Calculated properties

θ-Al2O3 in C2/m, vacancy of Al, in its lowest form at each charge; HSE06 hybrid DFT (remark: the supercell may bias an open shell's anisotropy; not checked against measurements); slope of the formation energy with tensile biaxial strain in the (001) plane (charge -2, Fermi level at the valence band top) 200 meV/%; slope of the formation energy with tensile strain under uniaxial stress along [100] (charge -2, Fermi level at the valence band top) -45 meV/%
baddeleyite-type HfO$_2$, Mo dopant on a Hf site (Mo$_\text{Hf}$), lowest-energy structure taken separately for each charge; r2SCAN meta-GGA (remark: the supercell may bias an open shell's anisotropy; not checked against measurements); slope of the formation energy with tensile biaxial strain in the (001) plane (charge +1, Fermi level at the valence band top) 108 meV/%; slope of the formation energy with tensile strain under uniaxial stress along [100] (charge +1, Fermi level at the valence band top) 64 meV/%
α-quartz SiO$_2$ in #154, Os dopant on a Si site (Os$_\text{Si}$), lowest-energy structure taken separately for each charge; DD-r²SCAN (remark: the supercell may bias an open shell's anisotropy; not checked against measurements); slope of the formation energy with tensile biaxial strain in the (001) plane (charge -1, Fermi level at the valence band top) -3 meV/%; slope of the formation energy with tensile strain under uniaxial stress along [100] (charge -1, Fermi level at the valence band top, minimum over orientations) -62 meV/%; slope of the formation energy with tensile strain under uniaxial stress along [100] (charge -1, Fermi level at the valence band top, maximum over orientations) 31 meV/%